DFT results

gaseous W(iPr)F5⁻, doublet, anion of: pentafluoro(isopropyl)tungsten
functional: ωB97X-D3(BJ)
W-C distance (center to ligand): 2.177 Å
shortest W-F distance (center to ligand): 1.869 Å
longest W-F distance (center to ligand): 1.967 Å
smallest C-W-F angle: 82 degrees
largest C-W-F angle: 166 degrees
smallest F-W-F angle: 83 degrees

gaseous W(CF3)Cl5⁻, doublet, anion of: pentachloro(trifluoromethyl)tungsten
functional: ωB97X-D3(BJ)
W-C distance: 2.269 Å
shortest W-Cl distance (center to ligand): 2.280 Å
longest W-Cl distance (center to ligand): 2.355 Å
smallest C-W-Cl angle: 80 degrees
largest C-W-Cl angle: 174 degrees
smallest Cl-W-Cl angle: 88 degrees

gas-phase silylation WH2Cp2 + SiH4 → WH2(SiH3)Cp + CpH
functional: ωB97X-D3(BJ)
W-C distance (reacting bond in the first reactant): 2.22 Å
W-C Mayer bond order (reacting bond in the first reactant): 2.46
Hirshfeld charge on the W in the first reactant: 0.17 e
H-Si distance (reacting bond in the second reactant): 1.48 Å
H-Si Mayer bond order (reacting bond in the second reactant): 0.96

gaseous W(C6H6)2
functional: PBE0-D3(BJ)
W-C distance (centre to ligand): 2.266 Å
intrinsic atomic orbital charge on the central W: 0.37 e
Bader charge on the central W: 1.09 e